First-principles data

We ran r2SCAN meta-GGA on Ga on Hf's site next to Si on Hf's site in HfZrO4 (Pc) (polar orthorhombic phase, Hf and Zr in alternate (001) planes, charge -1, atom: Si with 4 O at 1.64 to 1.69 Å, part of the defect) and found that its net Bader charge on Si in the ground state is 3.18 e.
When a surface vacancy on hcp Ru(10-11) (in a larger cell of 144 sites, ideal cut, lowest-energy termination) is calculated with RPBE (remark: the same calculation in r2SCAN missed its lab check on pure metals' adatoms), the activation energy for migration along [010] is 1.04 eV and the migration barrier across [010] is 1.38 eV.
When the etch step (*O)2SiF(OH) + HF(g) + HF(g) → (*O)SiF2(OH) + *OH + HF(g) (HF breaking the Si-O back bond, with a second HF as the proton's relay) on α-quartz SiO2(0001) with 9.7 geminal OH groups per nm² (1.44 nm² surface cell) is calculated with r²SCAN+rVV10 (remark: the saddle may be that of another motion), the ZPVE correction to the activation barrier from the adsorbed state is 0.00 eV and the zero-point correction to the apparent activation barrier, measured from the separated reactants is 0.17 eV.
When Al_i in wurtzite AlN (P63mc) (charge 0, spin 1/2, about Cs symmetry, nucleus: N with 5 Al at 1.85 to 2.11 Å, 3.26 Å from the atom with the most spin) is calculated with HSE06 hybrid DFT, the p-projected spin magnetization within the atom's PAW sphere is 0.033 electrons.
When a surface Zr atom (bonded to 6 O, and to N of the adsorbate; 1.5 Å below the adsorbate-free surface's top heavy atom; one of 2 alike) beside the adsorbed product of the step O-H* + ZrCp(NMe2)3 → O-Zr(C5H5)(NMe2)2* + HNMe2 on hydroxylated (-111) surface of monoclinic ZrO2 with 4.5 bridging OH groups per nm² (at a coverage of 0.75/nm²) is calculated with HSE06 ΔSCF on r²SCAN+rVV10 geometries (remark: its lab check passed, but had no case like this; its calibration, in a metal, may not carry over; the product may have lower forms; less sure for a transition metal in a compound), the Zr 3d5/2 BE (vs. E_vac of the adsorbate-free surface, one-point calibration to experiment) is 186.07 eV.
We ran DD-PBE0 on HSE06 geometries on the Ge_Si–H_i center in β-Si3N4 (charge 0, spin 1/2, about Cs symmetry, nucleus: Ge with 3 N at 1.85 to 1.88 Å, part of the defect and with the most spin) (remark: this charge is never the stable one; the isotropic part lacks core polarization) and found that its a_iso(⁷³Ge) is -551 MHz and its ⁷³Ge dipolar hyperfine constant T (A∥ = a_iso + 2T) is -21.6 MHz.
When an O atom (bonded to 4 In at 2.09 to 2.40 Å) (the lower in coupling of 2 such) in amorphous In-Zn oxide (In:Zn = 5:1) (defect-free, quenched sample 2) is calculated with r²SCAN with semicore states (remark: such values missed their lab check; a learned potential made the glass; the sign means little, as η is near 1), the oxygen-17 quadrupolar coupling C_Q is 2.68 MHz.
We ran PBE0-D3(BJ)/SMD//B3LYP-D4 on the Hf–N bond-breaking step in wet etching of surface-oxidized hafnium nitride by aqueous HF with H3O⁺ (Hf(OH)3-NHHf(OH)3 cluster) (3 extra explicit H2O, [preassociated etchant] = 1 M, via initial coordination of the entering group to the metal) (remark: this method missed its lab check; no saddle was found, so a constrained structure stands in for it; includes the metal's uptake of water; the metal may hold too few waters; forms with a further bridge, which can be much lower, were left out) and found that its Gibbs free energy of TS2 (Hf–N bond cleavage) relative to the separated reactants at 25 °C is -159.6 kJ/mol.
We ran rev-vdW-DF2 on the reaction Ni(acac)2* → Ni(CH3C(O)CC(CH3)O)(acac)* + H* on Al/Ni-terminated NiAl(110) precovered with 1.8 acac per nm² (1.64 nm² cell, acac: acetylacetonate) (remark: this method missed its lab check on clean surfaces' barriers) and found that its ETS − EIS, with the adsorbed reactant as initial state is 0.98 eV and its ETS relative to the gas-phase reactant is -0.64 eV.
We ran B2GP-PLYP-D3(BJ)//ωB97X-D3(BJ) on the gas-phase dissociative electron attachment e⁻ + Nb(NtBu)(OH) → Nb(OH) + NtBu⁻ (remark: not checked against measurements; a ground state's spin is unsure) and found that its 0 K thermochemical limit for the reaction is 5.47 eV.
When the gas-phase reaction CH3F → CHF + H2 is calculated with transition-state theory on r²SCAN-D4//ωB97M-V with Lindemann falloff (remark: the same calculation in ωB97M-V missed its lab check on main-group rates), the log10(k/s⁻¹) at 300 °C and 100 Pa N2 is -23.4.
When the second transition state in the aqueous cleavage of the Si-O bond of Si(CH3)3-OSiH3 (a cluster model of a low-k organosilicate) by OH⁻ with N(CH3)4⁺ (3 further explicit waters, etchant at 1 mol/L, its parts already together, associative path; at this point: Si-O breaks) is calculated with ωB97M-V/SMD//B3LYP-D4, the Wiberg index of the scissile Si–O bond to the leaving group is 0.18, the IAO atomic charge at the Si centre is 1.52 e and the partial charge on the leaving oxygen from intrinsic atomic orbital analysis is -1.06 e.
When Ir (Fm-3m) (in shear on (001) along [100], other stresses relaxed) is calculated with r2SCAN meta-GGA (remark: past the first instability in r2SCAN), the τ_true(γ = 12.2%) is 26.4 GPa, the τ_true(γ = 14%) is 26.8 GPa, the τ_true(γ = 15.8%) is 26.1 GPa and the τ_true(γ = 17.5%) is 24.2 GPa.
When SiClN(C(CH3)(NCH3))(CH3)* → SiN(C(CH3)(NCH3))(CH3)* + Cl* on the Co/Si-terminated CoSi(100) surface is calculated with optB88-vdW//rev-vdW-DF2 (remark: the same calculation in rev-vdW-DF2 missed its lab check), the ETS − EIS, with the adsorbed reactant as initial state is 0.24 eV.
When an O atom (bonded to C and Al; one of 6 alike) of gaseous tris(acetylacetonato)aluminium (Al(acac)3) (isolated molecule) is calculated with PBEsol ΔSCF on r²SCAN+rVV10 geometries (remark: its lab check passed, but lacked some of these elements), the O 1s BE (vs. E_vac, one-point calibration to experiment) is 536.91 eV and the O 1s core-level shift with respect to O bound to 2 H atoms in gaseous H2O is -2.99 eV.
When an isolated pair of neutral O and S atoms (lowest electronic state found, relative to the separate atoms) is calculated with scalar-relativistic ωB97M-V (remark: not checked against measurements), the interatomic potential at 0.8 Å is 66.21 eV, the interatomic potential at 0.9 Å is 32.91 eV, the interatomic potential at 1 Å is 14.19 eV, the interatomic potential at 1.1 Å is 3.891 eV, the interatomic potential at 1.2 Å is -1.570 eV and the interatomic potential at 1.3 Å is -4.251 eV.
We ran PBEsol ΔSCF on r²SCAN+rVV10 geometries on a Br atom (bonded to 3 Cu of the surface) of reacted HBr (split into Br (on Cu) and H (on Cu)) on clean Cu(111) surface (at a coverage of 1.14/nm²) (remark: other products may be lower) and found that its Br 3d5/2 core-level binding energy relative to EF (calibrated against one experimental peak) is 68.79 eV.
We ran PBE0-D3(BJ)//ωB97X-D3(BJ) on the gas-phase EI fragmentation pathway Rh(CO)(PF3) + e⁻ → [Rh(CO)]⁺ + PF3 + 2e⁻ (remark: not checked against measurements) and found that its 0 K thermochemical limit for the reaction is 9.41 eV.
When an O atom (neighbours Ga at 1.86 Å (which has 4 O), Zn at 1.91 Å (4 O), In at 2.13 Å (3 O); 3.41 Å from the defect) at an O vacancy (charge 0; the missing O was bonded to 1 In, 1 Ga and 2 Zn; nearest metals In at 1.5 Å, Zn at 2.2 Å, Zn at 2.3 Å, Ga at 2.7 Å and Zn at 3.5 Å) in amorphous In-Ga-Zn oxide (In:Ga:Zn = 1:1:2) (1 eV broadening, energy scale calibrated to ZnO's measured peak) is calculated with r²SCAN with half a core hole (remark: not checked against measurements; a learned potential made the glass), the oxygen K-edge photoabsorption cross section at peak 1 of 3 is 1.40 Mb, the O K-edge XAS peak cross-section (peak 2 of 3) is 0.55 Mb and the O K-edge absorption cross section at the 3rd of 3 peaks is 0.46 Mb.
We ran HISS on an O vacancy near the interface of orthorhombic Hf0.5Zr0.5O2(100) on amorphous SiO2 (0.3 Å into the orthorhombic Hf0.5Zr0.5O2 from interface 2, at a site bonded to 1 Hf + 1 Si + 1 Zr) (remark: one site in one model; the defect moves or rebonds away from this site; the same calculation in HSE06 missed its lab check) and found that its trap energy above the o-Hf0.5Zr0.5O2 valence band maximum, +2/0 transition is 4.52 eV.
We ran transition-state theory on r²SCAN+rVV10 on the reaction [C2H3O2]* + HfCl4 → Cl* + [C2H3O2]HfCl3 at a full inhibitor layer of acetic acid (bound by AcOH + OH* → C2H3O2* + H2O; 3.4 per nm²) on a-WO3 surface (4.1 OH nm⁻²) representing the native oxide of tungsten (10 Pa gas pressure, 1.46 nm² cell) (remark: not checked against measurements; an unconfirmed saddle; one patch of a glass that a learned potential made; with estimated vibrations) and found that its log10(net TOF / s⁻¹) at 150 °C, without competing reactions is -11.7, its log10(net TOF / s⁻¹) at 250 °C, without competing reactions is -7.8 and its log10(net TOF / s⁻¹) at 350 °C, without competing reactions is -6.7.
When gaseous SnMe2(tBu) (name: (tert-butyl)dimethyltin) is calculated with ωB97M-V without VV10//ωB97X-D3(BJ), the molecular dipole moment is 0.28 D.
When a Ga atom (bonded to 4 O; 3.66 Å from the defect) at an O vacancy holding two H (charge 0; as two H on metals; the missing O was bonded to 3 Ga; nearest metals Ga at 1.7 Å, Ga at 1.9 Å, Ga at 2.1 Å, Ga at 2.9 Å and Ga at 3.2 Å) in glassy Ga2O3 is calculated with LAK on r²SCAN geometries (remark: such values missed their lab check; a learned potential made the glass), the NQCC C_Q for Ga-71 is 2.4 MHz.
When the aqueous reaction H2O + H16Si10 (SMILES [SiH2]1[SiH]2[SiH2][SiH]3[SiH2][SiH]1[SiH2][SiH]([SiH2]2)[SiH2]3) → H16OSi10 (SMILES O[SiH]1[SiH]2[SiH2][SiH]3[SiH2][SiH]([SiH2]2)[SiH2][SiH]1[SiH2]3) + H2 (in pure water, 1 M undissociated molecules, continuum solvation only) is calculated with LC-ωPBE-D3(BJ)/SMD//B3LYP-D4 (remark: checked against only a few measurements), the free-energy change ΔG from reactants to products at 25 °C is -39.9 kJ/mol.
When a random distribution of interstitial oxygen in Al3Nb (I4/mmm) (tetragonal D022, 6.2 defects for every 100 host lattice sites) is calculated with LDA on PBEsol geometries, the Fermi-level DOS per atom is 0.11 states/(eV atom).
When wz-AlN containing Mg and Hf at overall cation-site fractions of 12.5% and 12.5%, with both dopants limited to every other (0001) cation layer (unstrained Al36Mg6Hf6N48 supercell) is calculated with r²SCAN+rVV10, the low-frequency dielectric constant for E ⊥ c, clamped cell is 8.75 and the low-frequency dielectric constant for E ∥ c, clamped cell is 10.38.
We ran r²SCAN+rVV10//rev-vdW-DF2 on Mo(NH3)F5* → Mo(NH3)F4* + F* on the Mo/N-terminated β-Mo2N(001) surface (remark: this method puts whole depositions too far uphill; may include the slab's own magnetism) and found that its reaction energy with each species adsorbed separately is -2.13 eV.
When a vacancy of N in free-standing monolayer h-BN is calculated with rev-vdW-DF2, the q at EF = E_VBM + Eg/2 is 0.00 e.
When the aqueous cleavage of the Si-H bond of Si-H on the dimer of a nine-atom cage cut from Si(100) and capped with H (a cluster model of silicon) by F⁻ (with 3 extra explicit water molecules and 1 M etchant, via an associative route) is calculated with ωB97M-V/C-PCM//B3LYP-D4 (remark: this method missed its lab check; B3LYP-D4 and ωB97M-V disagree, so the saddle may be misplaced; a lower path may exist), the ΔG‡(25 °C, largest rise from reactants or any earlier minimum) is 141.9 kJ/mol and the log₁₀(k_TST/s⁻¹) per bond (25 °C, [etchant] = 1 M) is -12.1.
When the reaction MoO2(CH3)I* → MoO2I* + CH3* on Mo(321) is calculated with rev-vdW-DF2 (remark: this method puts whole depositions too far uphill), the reaction energy with each species adsorbed separately is -0.26 eV.
We ran HSE06 on r²SCAN+rVV10 geometries on wurtzite Al0.83Sc0.17N with 2.08% Y on the cation sublattice (stress-free, single Al39Sc8YN48 special quasirandom structure, lowest-barrier path found without constraints for polarization reversal in 48 formula units) (remark: not checked against measurements) and found that its polarization reversal barrier is 73.3 meV per formula unit.
We ran B3LYP-D4/C-PCM with 12 explicit outer waters on the aqueous [Cu(NO3)2(H2O)2]⁻ ion (tetrahedral, singlet, ligand bound by 2 O; ligand, in any protonation state: nitrate) and found that its dav(Cu–O_ligand) is 2.233 Å, its ⟨r(Cu–OH2)⟩ is 2.072 Å, its hydrogen-bond number NHB (donor: solute, acceptor: outer waters) is 2 and its number of H-bonds accepted from outer-shell waters is 9.